- amorphous InGaZnO4 (cooled at 270 K/ps), Zn atom (bonded to 4 O; to 5 O without the defect; 3.23 Å from the defect) at an O vacancy holding one H (charge +1; as H on metal; the missing O was bonded to 1 In, 1 Ga and 2 Zn; nearest metals Ga at 1.9 Å, Zn at 2.0 Å, In at 2.1 Å, Zn at 2.6 Å and Ga at 3.5 Å): r²SCAN (remark: not checked against measurements; a learned potential made the glass; without the cell's charged background, about 0.2 eV higher per unit of positive charge; with the core hole its sign may differ) initial-state Zn 1s binding-energy shift (relative to its element's mean in the defect-free film) -0.29 eV, initial-state Zn 1s binding-energy shift (relative to the same atom without the defect) 0.04 eV
- a-InGaZnO (In:Ga:Zn = 1:3:2), Zn atom (bonded to 4 O; to 5 O without the defect; 3.04 Å from the defect) at interstitial H (charge +1; as a hydroxyl; nearest metals Zn at 2.4 Å, Zn at 2.5 Å, In at 2.6 Å, Zn at 2.7 Å and Zn at 3.0 Å): r²SCAN (remark: not checked against measurements; a learned potential made the glass; without the cell's charged background, about 0.2 eV higher per unit of positive charge; with the core hole its sign may differ) initial-state Zn 1s binding-energy shift (relative to its element's mean in the defect-free film) 0.21 eV, initial-state Zn 1s binding-energy shift (relative to the same atom without the defect) 0.35 eV
- a-InGaZnO (In:Ga:Zn = 2:1:1), Zn atom (neighbours O at 1.89, 1.96, 2.03 and 2.20 Å; nearest metal Zn at 2.76 Å), melt-quench model no. 4, without defects: r²SCAN (remark: not checked against measurements; a learned potential made the glass) initial-state Zn 1s binding-energy shift (relative to its element's mean in the defect-free film) 0.07 eV
- amorphous In-Zn-O with In:Zn = 1:3, Zn atom (bonded to 4 O; 2.65 Å from the defect) at interstitial H (charge -1; as H on metal; nearest metals Zn at 1.7 Å, Zn at 1.7 Å, Zn at 2.6 Å, Zn at 2.6 Å and Zn at 2.7 Å): r²SCAN (remark: not checked against measurements; a learned potential made the glass; usually not the lowest form at this charge; without the cell's charged background, about 0.2 eV higher per unit of positive charge; with the core hole its sign may differ) initial-state Zn 1s binding-energy shift (relative to its element's mean in the defect-free film) -0.41 eV, initial-state Zn 1s binding-energy shift (relative to the same atom without the defect) -0.04 eV